Calculated properties

According to harmonic transition-state theory on r²SCAN+rVV10//rev-vdW-DF2, BNB* → BN* + B* on Ru(0001) (remark: the same calculation in rev-vdW-DF2 missed its lab check on barriers) has a log10 of the rate constant of the forward reaction in s⁻¹ at 200 °C of -4.5, a log10 of the rate constant of the forward reaction in s⁻¹ at 300 °C of -1.4, a log10 of the rate constant of the forward reaction in s⁻¹ at 400 °C of 0.7 and a log10 of the backward rate constant in site⁻¹ s⁻¹ at 300 °C and unit coverages of 3.3.

At the harmonic transition-state theory on RPBE//rev-vdW-DF2 level, the reaction CH3C(O)2CHC(CH2)O* + O* → CH3C(O)2CC(CH2)O* + OH* on Rh(211) shows a base-10 logarithm of the per-site forward rate constant in s⁻¹ at 200 °C and unit coverages of -4.7, a base-10 logarithm of the per-site forward rate constant in s⁻¹ at 300 °C and unit coverages of -1.6, a base-10 logarithm of the per-site forward rate constant in s⁻¹ at 400 °C and unit coverages of 0.6 and a log10 of the backward rate constant in site⁻¹ s⁻¹ at 300 °C and unit coverages of -3.5.